Calculated properties

crystal & symmetry & method & energy of mixing from ScN and ZrN in the Fm-3m structure [meV/atom] \\
\hline
ZrScN$_2$ & P4/mmm, no. 123 & MACE-MPA-0 (machine-learned potential) & -43.46 \\